Formula  Symmetry  System  Theory  Remark  Result
hydroxylated α-Al2O3(0001), with 15.3 bridging OH per nm²  -  surface O atom (bonded to 2 Al, and to Ti of the adsorbate; level with the adsorbate-free surface's top heavy atom) beside the adsorbed product of the step O-H* + Ti(OiPr)4 → O-Ti(OiPr)3* + iPrOH, coverage 0.73 per nm²  r2SCAN on r2SCAN+rVV10 geometries  the product may have lower forms  Bader atomic charge q(O) in the electronic ground state -1.42 e; Bader charge on O in the core-hole state, including the charge of the hole -0.86 e
HfO₂(1̄11) (monoclinic, hydroxylated, 2.3 terminal OH nm⁻² + 2.3 bridging OH nm⁻²)  -  O atom (bonded to C, and to Hf of the surface; one of 2 alike) of intact adsorbed tricarbonyl(1,3-cyclohexadiene)ruthenium, coverage 0.76 × 10¹⁴ cm⁻²  r2SCAN on r2SCAN+rVV10 geometries  -  Bader atomic charge q(O) in the electronic ground state -1.21 e; Bader charge on O in the core-hole state, including the charge of the hole -0.74 e; number of electrons gained by the adsorbate on core-hole formation from Bader analysis, which overestimates the charge transfer 0.10; CLS_max − CLS_min for O 1s over like atoms (initial state) 0.11 eV
α-quartz silicon(IV) oxide  P3₂21  sulfur at the oxygen position paired with an oxygen interstitial (S_O–Oᵢ), net charge -2 e  DFT (r2SCAN)  -  Bader charge on a single O atom at 4.4 Å from the defect centre -1.60 e; Bader charge on a single O atom at 4.6 Å from the defect centre -1.61 e; Bader charge on a single O atom at 5.7 Å from the defect centre -1.60 e